First-principles data

compound, case, functional, remark, binding energy E_b of the molybdenum 3d5/2 level with respect to the Fermi energy after calibration to one experimental line [eV], E_B(Mo 3d5/2) − E_B(substrate Mo 3d5/2) [eV], initial-state contribution to the Mo 3d5/2 core-level shift relative to the substrate peak [eV], screening component of the substrate-referenced molybdenum 3d5/2 binding-energy shift [eV]
Mo(110) with one threefold-site O atom per two top-layer Mo atoms (2×1 periodicity), "surface Mo atom (bonded to O and 10 Mo, and to Cl of the adsorbate; 1.1 Å below the adsorbate-free surface's top heavy atom; one of 4 alike) beside reacted TaCl5 (split into Cl4Ta (on Mo and O) and Cl (on Mo)), surface coverage 0.89 nm⁻²", r2SCAN ΔSCF on r2SCAN+rVV10 geometries, "its lab check passed, but had no case like this; other products may be lower", 228.09, 0.19, 0.34, -0.15